Computed values

At the SevenNet-0 (machine-learned potential) level, Pb3SeSnTe3 (P4/mmm) shows a bulk modulus of 40 GPa.
According to MACE-MPA-0 (machine-learned potential), Al4N2SbP (Pm) has a bulk modulus of 109 GPa.
At the PET-OMAD-S (machine-learned potential) level, SeTe2Zn3 (P3m1) shows a bulk modulus of 53 GPa.
According to GFN1-xTB (tight binding), B1 germanium carbide has a bulk modulus of 171 GPa.
At the PET-OMat-S (machine-learned potential) level, Cd12S2Se9Te (Cm) shows a bulk modulus of 45 GPa.
According to PET-OMat-S (machine-learned potential), AsIn2Sb (P-4m2) has a bulk modulus of 44 GPa.
According to GGA-PBE, CaSc2CO2 (I4/mmm) has a bulk modulus of 115 GPa.
According to GFN1-xTB (tight binding), In2Ga3AlP6 (Pm) has a bulk modulus of 72 GPa.
At the GFN1-xTB (tight binding) level, bct Si (I4/mmm) shows a bulk modulus of 78 GPa. Measurements on Si (diamond, Fd-3m) find a bulk modulus of 98 GPa.
According to GGA-PBEsol, Sr3Ti2RuO9 (P-3m1) has a bulk modulus of 190 GPa.
At the GGA-PBEsol level, AlGaInN4Y (Cm) shows a bulk modulus of 143 GPa.
According to GGA-PBEsol, GeSn3Te4 (Pm-3m) has a bulk modulus of 49 GPa.
At the SevenNet-l3i5 (machine-learned potential) level, Al2F10FeMn (C2/m) shows a bulk modulus of 93 GPa.
At the MACE-MPA-0 (machine-learned potential) level, MnFeTe2 (P-3m1) shows a bulk modulus of 45 GPa.
At the r²SCAN level, Al2AsSb (P-4m2) shows a bulk modulus of 65 GPa.
At the PET-OMat-S (machine-learned potential) level, CeLaAl2Si2 (Imm2) shows a bulk modulus of 76 GPa.
At the GGA-PBE level, C2NbTa (P4/mmm) shows a bulk modulus of 313 GPa.
According to MACE-MPA-0+D3(BJ) (machine-learned potential), hafnium germanate (HfGeO4) (Pc) has a bulk modulus of 191 GPa. When HfGeO4 (I41/a) is measured, the bulk modulus is 242 GPa.
According to PET-MAD-S 1.6 (machine-learned potential), Ge4PbSi2Sn (Pm) has a bulk modulus of 57 GPa.
At the MACE-MPA-0 (machine-learned potential) level, Hg3Li4Mg (Im-3m) shows a bulk modulus of 28 GPa.
According to MACE-MPA-0 (machine-learned potential), CdMgO6Ti2 (R3) has a bulk modulus of 142 GPa.
According to PET-MAD-S 1.6 (machine-learned potential), GeSi7 (P-43m) has a bulk modulus of 85 GPa.
According to PET-OMat-S (machine-learned potential), GeSi5W3 (Fmm2) has a bulk modulus of 207 GPa.
At the PET-MAD-S 1.6 (machine-learned potential) level, Ga6N2As3Sb (Cm) shows a bulk modulus of 84 GPa.